Formula; Functional; Remark; Result
Ag host with Os solute at T = 450 K; r2SCAN; -; "Gibbs energy of GB segregation -0.042 eV; ΔE_seg (deepest site) -0.073 eV; solute misfit volume -4.208 Å3"
TaPd3 on top of ZnTe(110); r2SCAN; -; specific interface energy γi 0.65 J/m^2
SiGe (Ge fraction 0.5)/SiSn (Sn fraction 0.0625) heterostructure, (001) orientation, at the in-plane lattice constant of Si0.75Ge0.25; HSE06 + SOC; -; "conduction band offset ΔEc (positive if lower in Si0.5Ge0.5) -0.202 eV; valence band offset ΔEv (positive if lower in Si0.9375Sn0.0625) 0.267 eV; calculated band gap Eg of Si0.5Ge0.5 0.902 eV; calculated band gap Eg of Si0.9375Sn0.0625 0.967 eV"
Ba2BiSbO6(11-20) [R-3] with an InGaAs2(100) [P-4m2] [zincblende (110)] overlayer; r²SCAN+rVV10; -; "work of interfacial separation 0.78 J/m^2; minimum distance across the interface d_min 1.79 Å; interfacial dipole energy 0.53 eV"
Ni(001) on AlN(10−10); r²SCAN+rVV10; -; interface distance d_int 1.93 Å
TiSi on top of CdTe(001); r2SCAN; -; specific interface energy γi 0.76 J/m^2
InN(10-10) [P63mc] with a Bi2O2Te(112) [I4/mmm] overlayer; r²SCAN+rVV10; -; "work of interfacial separation 1.49 J/m^2; minimum distance across the interface d_min 2.28 Å"
AlInN2(010) [Pmc21] [wurtzite (10-10)] with a NdSb(100) [Fm-3m] overlayer; r²SCAN+rVV10; this method failed a lab check: work of separation; work of interfacial separation 1.29 J/m^2
Lu2Sn2O7(110) [Fd-3m] with a ZnS(110) [F-43m] overlayer; r²SCAN+rVV10; -; "work of interfacial separation 0.90 J/m^2; minimum distance across the interface d_min 2.00 Å; interfacial dipole energy 1.10 eV"
β-Al0.75In0.25GaO3/β-AlGaO3 heterostructure, (−201) orientation, at the in-plane lattice constant of β-AlGaO3; a dielectric-dependent hybrid + SOC; this method failed a lab check: barrier for holes; valence band offset ΔEv (positive if lower in β-AlGaO3) 0.315 eV
ErGa2 on top of SiGe(100); r²SCAN with HSE06 band edges; "this method failed its lab check; 4f levels left out"; "electron Schottky barrier 0.25 eV; hole Schottky barrier 0.78 eV"
MgGeP2(100) [I-42d]/AlP(100) [F-43m] interface, coincidence cell 2; r²SCAN+rVV10 with dielectric-dependent hybrid r²SCAN band edges; not checked against measurements; "valence band offset ΔEv (positive if lower in AlP) 0.24 eV; conduction band offset ΔEc (positive if lower in AlP) -0.04 eV"